Crystal, Space group, System, Theory, Remark, Result
Ag4CaSrGe2S8, "P222, orthorhombic", -, GGA-PBEsol, -, strong-absorption onset (α = 10 μm⁻¹) 2.208 eV; reflectivity at 589 nm 30.86 %; real refractive index (589 nm) 3.474; imaginary part of the refractive index at 589 nm 0.286; real refractive index (193 nm) 2.016; imaginary part of the refractive index at 193 nm 1.917
NbTl2RbSe4, "I-42m, tetragonal", -, HSE06, -, strong-absorption onset (α = 10 μm⁻¹) 3.059 eV; reflectivity at 589 nm 22.07 %; real refractive index (589 nm) 2.772; imaginary part of the refractive index at 589 nm 0.000; real refractive index (193 nm) 1.627; imaginary part of the refractive index at 193 nm 1.845
Ba3SrSnS5, Cm, -, HSE06, -, strong-absorption onset (α = 10 μm⁻¹) 2.223 eV; real refractive index (193 nm) 2.075; imaginary part of the refractive index at 193 nm 1.184
B8C4Se3S, "C2, monoclinic", -, GGA-PBEsol, -, strong-absorption onset (α = 10 μm⁻¹) 3.893 eV; reflectivity at 589 nm 27.03 %; real refractive index (589 nm) 3.166; imaginary part of the refractive index at 589 nm 0.008; real refractive index (193 nm) 3.560; imaginary part of the refractive index at 193 nm 2.858
Sn2Pb3STe4, Imm2, -, r²SCAN, -, strong-absorption onset (α = 10 μm⁻¹) 1.230 eV; reflectivity at 589 nm 61.13 %; real refractive index (589 nm) 5.113; imaginary part of the refractive index at 589 nm 3.904; real refractive index (193 nm) 1.264; imaginary part of the refractive index at 193 nm 1.718
PdBa3O4, "I4/mmm, tetragonal", -, HSE06, -, strong-absorption onset (α = 10 μm⁻¹) 4.509 eV; reflectivity at 589 nm 13.77 %; real refractive index (589 nm) 2.180; imaginary part of the refractive index at 589 nm 0.000; real refractive index (193 nm) 2.115; imaginary part of the refractive index at 193 nm 1.044
Sr2SnS3, C2/c, -, SCAN+rVV10, -, strong-absorption onset (α = 10 μm⁻¹) 2.374 eV; reflectivity at 589 nm 28.36 %; real refractive index (589 nm) 3.279; imaginary part of the refractive index at 589 nm 0.031; real refractive index (193 nm) 1.575; imaginary part of the refractive index at 193 nm 1.375
Al4GaAs2Sb3, "Cm, monoclinic", -, GGA-PBEsol, -, strong-absorption onset (α = 10 μm⁻¹) 1.937 eV; reflectivity at 589 nm 39.91 %; real refractive index (589 nm) 4.331; imaginary part of the refractive index at 589 nm 0.640; real refractive index (193 nm) 0.875; imaginary part of the refractive index at 193 nm 2.300
Au2BaSiS2Se2, "P21212, orthorhombic", -, HSE06, -, strong-absorption onset (α = 10 μm⁻¹) 3.527 eV; reflectivity at 589 nm 18.72 %; real refractive index (589 nm) 2.525; imaginary part of the refractive index at 589 nm 0.008; real refractive index (193 nm) 2.276; imaginary part of the refractive index at 193 nm 1.594
In2ZnGeN4, "Fmm2, orthorhombic", -, HSE06, -, strong-absorption onset (α = 10 μm⁻¹) 2.284 eV; reflectivity at 589 nm 22.09 %; real refractive index (589 nm) 2.737; imaginary part of the refractive index at 589 nm 0.295; real refractive index (193 nm) 2.404; imaginary part of the refractive index at 193 nm 0.894
Sr4SnPbS6, C2, -, LAK, -, strong-absorption onset (α = 10 μm⁻¹) 2.907 eV; reflectivity at 589 nm 21.49 %; real refractive index (589 nm) 2.729; imaginary part of the refractive index at 589 nm 0.000; real refractive index (193 nm) 1.586; imaginary part of the refractive index at 193 nm 1.422
NiCs2BrCl5, "I4mm, tetragonal", -, r²SCAN, -, strong-absorption onset (α = 10 μm⁻¹) 1.387 eV; reflectivity at 589 nm 7.080 %; real refractive index (589 nm) 1.344; real refractive index (193 nm) 1.747; imaginary part of the refractive index at 193 nm 0.001
TiZrSi2O8, "I-4m2, tetragonal", -, MN15-L, -, strong-absorption onset (α = 10 μm⁻¹) 3.986 eV; reflectivity at 589 nm 12.62 %; real refractive index (589 nm) 2.102; imaginary part of the refractive index at 589 nm 0.000; real refractive index (193 nm) 2.233; imaginary part of the refractive index at 193 nm 0.646
CaHF, "F-43m, cubic", -, TM, -, strong-absorption onset (α = 10 μm⁻¹) 5.015 eV; reflectivity at 589 nm 7.298 %; real refractive index (589 nm) 1.740; imaginary part of the refractive index at 589 nm 0.000; real refractive index (193 nm) 1.795; imaginary part of the refractive index at 193 nm 0.144
TeSe3O8, Pm, -, evGW@r2SCAN, -, strong-absorption onset (α = 10 μm⁻¹) 6.093 eV; reflectivity at 589 nm 11.01 %; real refractive index (589 nm) 1.993; imaginary part of the refractive index at 589 nm 0.000; real refractive index (193 nm) 3.065; imaginary part of the refractive index at 193 nm 0.464
Sn2Pb2GeSTe4, Imm2, -, HSE06, -, strong-absorption onset (α = 10 μm⁻¹) 1.224 eV; reflectivity at 589 nm 61.13 %; real refractive index (589 nm) 4.642; imaginary part of the refractive index at 589 nm 3.993; real refractive index (193 nm) 1.246; imaginary part of the refractive index at 193 nm 1.748
β-MoMgO4, -, "Zn-for-Mg substitution (site 2 of 2), 1 in 4", GGA-PBEsol, -, strong-absorption onset (α = 10 μm⁻¹) 3.950 eV; reflectivity at 589 nm 14.68 %; real refractive index (589 nm) 2.242; imaginary part of the refractive index at 589 nm 0.000; real refractive index (193 nm) 2.270
MgGeP2, Fdd2, -, TASK, -, strong-absorption onset (α = 10 μm⁻¹) 3.068 eV; reflectivity at 589 nm 24.26 %; real refractive index (589 nm) 2.942; imaginary part of the refractive index at 589 nm 0.000; real refractive index (193 nm) 2.154; imaginary part of the refractive index at 193 nm 2.407
CdZnBa4As2Sb2, "Cm, monoclinic", -, GGA-PBEsol, -, strong-absorption onset (α = 10 μm⁻¹) 1.329 eV; reflectivity at 589 nm 41.90 %; real refractive index (589 nm) 4.014; imaginary part of the refractive index at 589 nm 1.579; real refractive index (193 nm) 1.051; imaginary part of the refractive index at 193 nm 1.809
Mg3BeGe4P8, C2, -, GW (G0W0 from r2SCAN), -, strong-absorption onset (α = 10 μm⁻¹) 2.947 eV; reflectivity at 589 nm 27.34 %; real refractive index (589 nm) 3.192; imaginary part of the refractive index at 589 nm 0.003; real refractive index (193 nm) 2.153; imaginary part of the refractive index at 193 nm 2.641
YBi2ScO6, P1, -, LAK, -, strong-absorption onset (α = 10 μm⁻¹) 3.639 eV; reflectivity at 589 nm 15.97 %; real refractive index (589 nm) 2.332; imaginary part of the refractive index at 589 nm 0.000; real refractive index (193 nm) 2.373; imaginary part of the refractive index at 193 nm 1.523
Rb2CdZnF6, Fm-3m, -, GGA-PBEsol, -, strong-absorption onset (α = 10 μm⁻¹) 5.413 eV; reflectivity at 589 nm 5.401 %; real refractive index (589 nm) 1.605; imaginary part of the refractive index at 589 nm 0.000; real refractive index (193 nm) 1.493; imaginary part of the refractive index at 193 nm 0.252
RbCsAu4AsP, F222, -, revPBE0, -, strong-absorption onset (α = 10 μm⁻¹) 2.546 eV; reflectivity at 589 nm 27.90 %; real refractive index (589 nm) 3.239; real refractive index (193 nm) 1.413; imaginary part of the refractive index at 193 nm 1.265
Ra2Na3AgSi2S8, P2, -, HSE06, doubtful: the result may have an error that comes from the set-up or the analysis, strong-absorption onset (α = 10 μm⁻¹) 4.394 eV